Simulation summary

When an In atom (bonded to 5 O; 3.79 Å from the defect) at an O vacancy holding two H (charge +2; as one H on metal and a hydroxyl; the missing O was bonded to 2 In and 1 Zn; nearest metals In at 2.0 Å, In at 2.3 Å, Zn at 2.7 Å, Ga at 3.4 Å and Ga at 3.6 Å) in a-InGaZnO4 is calculated with HSE06 on r2SCAN geometries (remark: such values missed their lab check, which had only other elements; a learned potential made the glass; the structure isn't a minimum in HSE06), the nuclear quadrupole interaction constant C_Q(¹¹⁵In) is 226 MHz.